Simulation summary

Compound; Space group; System; Functional; DOS near EF (about ±0.2 eV) [states/eV per atom]
tetragonal Ru₃NbTa₂ (110); P4/mmm; 6.5 Å slab; PW91; 0.777
TiAl4; R-3m; (11-20) surface, 8.8 Å film; DFT-r2SCAN; 0.613
orthorhombic NiPtMo (100); Imm2; 6.7 Å slab; DFT-PBEsol; 1.099
tetragonal PbAu₂Ca₂; P4/mbm; -; DFT (LDA); 0.395